First-principles data

1. AlGa3O6 in Cm: MACE-MPA-0 (machine-learned potential) ΔE_mix vs. C2/m Al2O3 and C2/m Ga2O3 1.061 meV per atom